Simulation summary

## the aqueous equilibrium [Co(NH3)(H2O)5]³⁺ + NH3 ⇌ [Co(NH3)2(H2O)4]³⁺ + H2O
ωB97M-V/SMD//B3LYP-D4 with 12 explicit outer waters plus a DLPNO-CCSD(T) correction found without them results
remark: the same calculation in ωB97M-V/SMD missed its lab check; the method's mean absolute error on like measurements is 2.3 log units
log10 of the binding constant at 25 °C: 9.8

## C2H3N3 binding to [Zn(C2H3N3)(H2O)5]²⁺ in water (giving [Zn(C2H3N3)2(H2O)4]²⁺ + H2O), ligand, in any protonation state: 1,2,4-triazole
LC-ωPBE-D3(BJ)/SMD//B3LYP-D4 with no outer waters results
remark: the same calculation in ωB97M-V/SMD missed its lab check; the method's mean absolute error on like measurements is 8.8 log units
log10 of the binding constant at 25 °C: -0.5

## C2H3N3 binding to [Zn(H2O)6]²⁺ in water (giving [Zn(C2H3N3)(H2O)5]²⁺ + H2O), ligand, in any protonation state: 1,2,4-triazole
ωB97M-V/C-PCM//B3LYP-D4 with no outer waters results
remark: the same calculation in ωB97M-V/SMD missed its lab check
log10 of the binding constant at 25 °C: 3.2

## formation of [Fe(C2H4NO2)(H2O)4]⁺ from [Fe(H2O)6]²⁺ and C2H4NO2⁻ with release of 2 H2O in aqueous solution, ligand, in any protonation state: glycinate
PBE0-D3(BJ)/SMD//B3LYP-D4 with no outer waters results
remark: the same calculation in ωB97M-V/SMD missed its lab check; the method's mean absolute error on like measurements is 8.8 log units
log10 of the binding constant at 25 °C: 13.1

## NH3 binding to [Ru(NH3)(H2O)5]²⁺ in water (giving [Ru(NH3)2(H2O)4]²⁺ + H2O)
DLPNO-CCSD(T)/CBS//B3LYP-D4 plus ωB97M-V/SMD solvation with no outer waters results
remark: the same calculation in ωB97M-V/SMD missed its lab check; the method's mean absolute error on like measurements is 9.5 log units
log10 of the binding constant at 25 °C: 9.1

## the aqueous equilibrium [GaCl(H2O)5]²⁺ + Cl⁻ ⇌ [GaCl2(H2O)4]⁺ + H2O
r²SCAN-D4/SMD//B3LYP-D4 with no outer waters results
remark: the same calculation in ωB97M-V/SMD missed its lab check; the method's mean absolute error on like measurements is 8.8 log units
log10 of the binding constant at 25 °C: 11.6

## reaction [Sc(H2O)7]³⁺ + HPO4²⁻ ⇌ [Sc(HPO4)(H2O)5]⁺ + 2 H2O in aqueous solution, ligand, in any protonation state: phosphate
PBE0-D3(BJ)/SMD//B3LYP-D4 with no outer waters results
remark: the same calculation in ωB97M-V/SMD missed its lab check; the method's mean absolute error on like measurements is 8.8 log units
log10 of the binding constant at 25 °C: 24.0

## C3H4N2 binding to [Ni(H2O)6]²⁺ in water (giving [Ni(C3H4N2)(H2O)5]²⁺ + H2O), ligand, in any protonation state: pyrazole
PBE0-D3(BJ)/SMD//B3LYP-D4 with no outer waters results
remark: the same calculation in ωB97M-V/SMD missed its lab check; the method's mean absolute error on like measurements is 8.8 log units
log10 of the binding constant at 25 °C: 4.0

## reaction [Sn(H2O)5]²⁺ + C6H4O2²⁻ ⇌ [Sn(C6H4O2)(H2O)2] + 3 H2O in aqueous solution, ligand, in any protonation state: catecholate
LC-ωPBE-D3(BJ)/SMD//B3LYP-D4 with no outer waters results
remark: the same calculation in ωB97M-V/SMD missed its lab check; the method's mean absolute error on like measurements is 8.8 log units
log10 of the binding constant at 25 °C: 41.9

## aqueous reaction of [Ag(NH2OH)(H2O)3]⁺ with NH2OH to form [Ag(NH2OH)2(H2O)]⁺ and 2 H2O, ligand, in any protonation state: hydroxylamine
PBE0-D3(BJ)/SMD//B3LYP-D4 with no outer waters results
remark: the same calculation in ωB97M-V/SMD missed its lab check; the method's mean absolute error on like measurements is 8.8 log units
log10 of the binding constant at 25 °C: 5.0

## [Fe(NH3)4(H2O)2]³⁺(aq) + NH3(aq) ⇌ [Fe(NH3)5(H2O)]³⁺(aq) + H2O
ωB97M-V/SMD//B3LYP-D4 with no outer waters results
remark: this method missed its lab check; the method's mean absolute error on like measurements is 8.1 log units
log10 of the binding constant at 25 °C: 4.7
standard Gibbs energy of reaction at 25 °C: -26.8 kJ/mol

## aqueous equilibrium [Al(H2O)6]³⁺ + P2O7⁴⁻ ⇌ [Al(HP2O7)(OH)(H2O)3]⁻ + 2 H2O, ligand, in any protonation state: pyrophosphate
r²SCAN-D4/SMD//B3LYP-D4 with no outer waters results
remark: the same calculation in ωB97M-V/SMD missed its lab check; the method's mean absolute error on like measurements is 8.8 log units
log10 of the binding constant at 25 °C: 47.4

## NH3 binding to [Zn(NH3)2(H2O)4]²⁺ in water (giving [Zn(NH3)3(H2O)3]²⁺ + H2O)
PBE0-D3(BJ)/SMD//B3LYP-D4 with no outer waters results
remark: the same calculation in ωB97M-V/SMD missed its lab check; the method's mean absolute error on like measurements is 8.8 log units
log10 of the binding constant at 25 °C: 4.9

## aqueous equilibrium [Ga(H2O)6]³⁺ + P2O7⁴⁻ ⇌ [Ga(HP2O7)(OH)(H2O)3]⁻ + 2 H2O, ligand, in any protonation state: pyrophosphate
r²SCAN-D4/SMD//B3LYP-D4 with 12 explicit outer waters results
remark: the same calculation in ωB97M-V/SMD missed its lab check; the method's mean absolute error on like measurements is 1.9 log units
log10 of the binding constant at 25 °C: 15.0

## formation of [Al(C3H7NO2)(OH)(H2O)4]²⁺ from [Al(H2O)6]³⁺ and C3H6NO2⁻ in aqueous solution with release of H2O, ligand, in any protonation state: β-alaninate
PBE0-D3(BJ)/SMD//B3LYP-D4 with 12 explicit outer waters results
remark: the same calculation in ωB97M-V/SMD missed its lab check; the method's mean absolute error on like measurements is 2.2 log units
log10 of the binding constant at 25 °C: 6.5

## reaction [Y(H2O)8]³⁺ + C6H4O2²⁻ ⇌ [Y(C6H4O2)(H2O)6]⁺ + 2 H2O in aqueous solution, ligand, in any protonation state: catecholate
PBE0-D3(BJ)/SMD//B3LYP-D4 with 12 explicit outer waters results
remark: the same calculation in ωB97M-V/SMD missed its lab check; the method's mean absolute error on like measurements is 2.2 log units
log10 of the binding constant at 25 °C: 17.6

## Cl⁻ coordination to aqueous [Fe(H2O)6]²⁺ forming [FeCl(H2O)5]⁺ and releasing H2O
PBE0-D3(BJ)/SMD//B3LYP-D4 with no outer waters results
remark: the same calculation in ωB97M-V/SMD missed its lab check; the method's mean absolute error on like measurements is 8.8 log units
log10 of the binding constant at 25 °C: 8.2

## Cl⁻ coordination to aqueous [VO(H2O)5]²⁺ forming [VOCl(H2O)4]⁺ and releasing H2O
ωB97M-V/SMD//B3LYP-D4 with no outer waters results
remark: this method missed its lab check; the method's mean absolute error on like measurements is 8.1 log units
log10 of the binding constant at 25 °C: 9.7
standard Gibbs energy of reaction at 25 °C: -55.1 kJ/mol

## the aqueous equilibrium [Cu(H2O)6]²⁺ + Br⁻ ⇌ [CuBr(H2O)4]⁺ + 2 H2O
ωB97M-V/C-PCM//B3LYP-D4 with no outer waters results
remark: the same calculation in ωB97M-V/SMD missed its lab check
log10 of the binding constant at 25 °C: 6.6

## the aqueous equilibrium [Y(H2O)8]³⁺ + C3H2O4²⁻ ⇌ [Y(C3H2O4)(H2O)5]⁺ + 3 H2O, ligand, in any protonation state: malonate
ωB97M-V/C-PCM//B3LYP-D4 with no outer waters results
remark: the same calculation in ωB97M-V/SMD missed its lab check
log10 of the binding constant at 25 °C: 22.8

## formation of [Ce(C2H4NO2)(H2O)7]²⁺ from [Ce(H2O)8]³⁺ and C2H4NO2⁻ in aqueous solution with release of H2O, ligand, in any protonation state: glycinate
r²SCAN-D4/SMD//B3LYP-D4 with no outer waters results
remark: the same calculation in ωB97M-V/SMD missed its lab check; the method's mean absolute error on like measurements is 8.8 log units; Ce's f orbital was held fixed, which can move it by several kJ/mol
log10 of the binding constant at 25 °C: 8.7

## formation of [Co(NO2)(H2O)4]⁺ from [Co(H2O)6]²⁺ and NO2⁻ with release of 2 H2O in aqueous solution, ligand, in any protonation state: nitrite
r²SCAN-D4/SMD//B3LYP-D4 with 12 explicit outer waters results
remark: the same calculation in ωB97M-V/SMD missed its lab check; the method's mean absolute error on like measurements is 1.9 log units
log10 of the binding constant at 25 °C: 2.9

## the aqueous equilibrium [BF3(H2O)] + F⁻ ⇌ [BF4]⁻ + H2O
PBE0-D3(BJ)/SMD//B3LYP-D4 with 12 explicit outer waters results
remark: the same calculation in ωB97M-V/SMD missed its lab check; the method's mean absolute error on like measurements is 2.2 log units
log10 of the binding constant at 25 °C: 3.1

## aqueous-phase conversion of [Bi(H2O)8]³⁺ to [Bi(C5H7O2)(H2O)6]²⁺ by uptake of C5H7O2⁻ and loss of 2 H2O, ligand, in any protonation state: acetylacetonate
ωB97M-V/SMD//B3LYP-D4 with no outer waters results
remark: this method missed its lab check; the method's mean absolute error on like measurements is 8.1 log units
log10 of the binding constant at 25 °C: 18.5
standard Gibbs energy of reaction at 25 °C: -105.5 kJ/mol